Computed values

## trigonal Sb3AlAs4 (P3m1, trigonal), at the lattice parameters of In3AlAs4
mTASK results
electronic density of states near the Fermi level (within about 0.2 eV): 0.401 states/eV per atom

## rhombohedral V2IrC (R3m, rhombohedral), +1% strain applied along the [11-20] axis
DFT-HSE06 results
electronic density of states near the Fermi level (within about 0.2 eV): 0.246 states/eV per atom
mean Fermi speed: 5.002 10⁵ m/s
E(ε) − E(0): 1.641 meV atom⁻¹
σ (uniaxial, tension positive): 4.654 GPa

## orthorhombic Ta2Al (Fmmm, orthorhombic)
N12 results
electronic density of states near the Fermi level (within about 0.2 eV): 0.678 states/eV per atom
mean Fermi speed: 4.497 10⁵ m/s
directionally averaged bare plasma frequency: 5.549 eV
mean ρ0 × λ over crystal directions: 9.536 10⁻¹⁶ Ω m²

## trigonal GeSiCSn (P3m1, trigonal)
DFT-PBEsol results
electronic density of states near the Fermi level (within about 0.2 eV): 0.071 states/eV per atom

## tetragonal AgCuNiSnTe4 (I-4, tetragonal)
DFT (LDA) results
electronic density of states near the Fermi level (within about 0.2 eV): 0.667 states/eV per atom

## orthorhombic MoCo5 (Cmmm, orthorhombic)
BLYP results
electronic density of states near the Fermi level (within about 0.2 eV): 1.343 states/eV per atom
degree of spin polarisation around EF: -19.51 %
largest local magnetic moment (spin contribution): 0.998 μ_B

## orthorhombic YNiGe2 (Amm2, orthorhombic)
vdW-DF3-opt1 results
electronic density of states near the Fermi level (within about 0.2 eV): 0.511 states/eV per atom
mean Fermi speed: 3.624 10⁵ m/s

## tetragonal NiAg3 (P4/mmm, tetragonal)
DFT-PBEsol results
electronic density of states near the Fermi level (within about 0.2 eV): 0.621 states/eV per atom
mean Fermi speed: 4.562 10⁵ m/s
isotropic shear modulus μ (Hill approximation): 40.20 GPa
aggregate Young's modulus Y (VRH): 109.9 GPa
elastic modulus C11: 194.6 GPa
elastic modulus C12: 90.61 GPa

## tetragonal Y3Pd2Zn (P4/mmm, tetragonal)
PBEsol+SOC results
electronic density of states near the Fermi level (within about 0.2 eV): 0.679 states/eV per atom

## KNi2Se2 (I4/mmm), at 8 GPa
HISS results
remark: doubtful: it relaxed to a cell whose proportions differ from the given one's by over 8%
electronic density of states near the Fermi level (within about 0.2 eV): 0.529 states/eV per atom

## tetragonal La3In2 (I4/mmm, tetragonal)
DFT-r2SCAN results
electronic density of states near the Fermi level (within about 0.2 eV): 1.240 states/eV per atom

## orthorhombic ZrCu2Ni2Ga (Imm2, orthorhombic), -0.5% (001) biaxial strain
r2SCAN+SOC results
electronic density of states near the Fermi level (within about 0.2 eV): 0.692 states/eV per atom

## Hf2ZnN (R-3m), +1.2% biaxial strain in the (0001) plane
r2SCAN+D3(BJ)-ATM results
electronic density of states near the Fermi level (within about 0.2 eV): 0.344 states/eV per atom
E(ε) − E(0): 4.033 meV atom⁻¹
mean in-plane normal stress in the tension-positive convention: 3.486 GPa

## Zn3InO4 (I-42m)
DFT-PBEsol results
electronic density of states near the Fermi level (within about 0.2 eV): 0.139 states/eV per atom
isotropic shear modulus μ (Hill approximation): 33.07 GPa
aggregate Young's modulus Y (VRH): 91.41 GPa
elastic modulus C11: 156.2 GPa
elastic modulus C12: 115.7 GPa
elastic modulus C13: 115.4 GPa

## tetragonal Pd4Ag3 (I4/mmm, tetragonal), at the lattice parameters of Au4Ag3
DFT-r2SCAN results
electronic density of states near the Fermi level (within about 0.2 eV): 0.843 states/eV per atom

## orthorhombic Zr2NbIr2 (Immm, orthorhombic), at the lattice parameters of Zr2NbCo2
DFT (LDA) results
electronic density of states near the Fermi level (within about 0.2 eV): 0.741 states/eV per atom

## trigonal Zr4Si2CN (P-3m1, trigonal)
HISS results
electronic density of states near the Fermi level (within about 0.2 eV): 0.294 states/eV per atom

## tetragonal Pb2NbO4 (I4/mmm, tetragonal)
DFT-r2SCAN results
electronic density of states near the Fermi level (within about 0.2 eV): 0.401 states/eV per atom

## orthorhombic LaLiZn2Al (Imm2, orthorhombic), at the lattice parameters of LaPdZn2Al
DFT (LDA) results
electronic density of states near the Fermi level (within about 0.2 eV): 0.899 states/eV per atom

## tetragonal TiAu2 (I4/mmm, tetragonal)
mBEEF results
electronic density of states near the Fermi level (within about 0.2 eV): 0.462 states/eV per atom
mean Fermi speed: 3.222 10⁵ m/s
degree of spin polarisation around EF: 47.83 %
largest local magnetic moment (spin contribution): 0.459 μ_B

## 1T-palladium diselenide
DFT-HSE06 results
electronic density of states near the Fermi level (within about 0.2 eV): 0.293 states/eV per atom
mean Fermi speed: 4.919 10⁵ m/s

## TiTaMnNi (F-43m), +0.5% biaxial strain in the (001) plane
DFT-PBEsol results
electronic density of states near the Fermi level (within about 0.2 eV): 1.088 states/eV per atom
mean Fermi speed: 2.870 10⁵ m/s
E(ε) − E(0): 0.445 meV atom⁻¹
mean in-plane normal stress in the tension-positive convention: 1.098 GPa

## orthorhombic AgAlB4 (Immm, orthorhombic)
DFT-PBEsol results
electronic density of states near the Fermi level (within about 0.2 eV): 0.188 states/eV per atom
isotropic shear modulus μ (Hill approximation): 67.31 GPa
aggregate Young's modulus Y (VRH): 179.9 GPa
directionally averaged bare plasma frequency: 6.601 eV
mean ρ0 × λ over crystal directions: 10.76 10⁻¹⁶ Ω m²
ν_VRH: 0.337

## Sn2GeSi (P3m1), -0.75% biaxial strain in the (11-20) plane
DFT-r2SCAN results
electronic density of states near the Fermi level (within about 0.2 eV): 0.204 states/eV per atom
mean Fermi speed: 4.386 10⁵ m/s
E(ε) − E(0): 1.057 meV atom⁻¹
mean in-plane normal stress in the tension-positive convention: -0.771 GPa

## rhombohedral FrPtF6 (R-3m, rhombohedral), +2% (0001) biaxial strain
DFT-PBEsol results
electronic density of states near the Fermi level (within about 0.2 eV): 1.721 states/eV per atom
E(ε) − E(0): 0.977 meV atom⁻¹
mean in-plane normal stress in the tension-positive convention: 0.275 GPa

## cubic ScRhCu4 (F-43m, cubic), at the lattice parameters of TiRhCu4
DFT-HSE06 results
electronic density of states near the Fermi level (within about 0.2 eV): 0.498 states/eV per atom

## V2Ni (P-3m1)
DFT-HSE06 results
electronic density of states near the Fermi level (within about 0.2 eV): 0.677 states/eV per atom
isotropic shear modulus μ (Hill approximation): 50.35 GPa
aggregate Young's modulus Y (VRH): 140.0 GPa
elastic modulus C11: 300.5 GPa
elastic modulus C12: 197.2 GPa
elastic modulus C13: 147.3 GPa

## cubic ordered W0.75Mo0.25 (Pm-3n, cubic)
DFT-r2SCAN results
remark: doubtful
electronic density of states near the Fermi level (within about 0.2 eV): 0.383 states/eV per atom

## AlScIrPt (F-43m), on the lattice of MgScIrPt
DFT-HSE06 results
electronic density of states near the Fermi level (within about 0.2 eV): 0.489 states/eV per atom
mean Fermi speed: 6.132 10⁵ m/s

## rhombohedral Ca2Pd3Si (R-3m, rhombohedral), +2% (11-20) biaxial strain
DFT-HSE06 results
electronic density of states near the Fermi level (within about 0.2 eV): 0.193 states/eV per atom
E(ε) − E(0): 8.365 meV atom⁻¹
mean in-plane normal stress in the tension-positive convention: 3.580 GPa

## orthorhombic PbSi4C (Imm2, orthorhombic), -3.6% strain applied along the [010] axis
HISS results
electronic density of states near the Fermi level (within about 0.2 eV): 0.181 states/eV per atom
E(ε) − E(0): -9.311 meV atom⁻¹
σ (uniaxial, tension positive): -4.319 GPa

## AuCu3 (Pmmm)
DFT-r2SCAN results
electronic density of states near the Fermi level (within about 0.2 eV): 0.280 states/eV per atom
mean Fermi speed: 9.729 10⁵ m/s
directionally averaged bare plasma frequency: 7.983 eV
mean ρ0 × λ over crystal directions: 8.449 10⁻¹⁶ Ω m²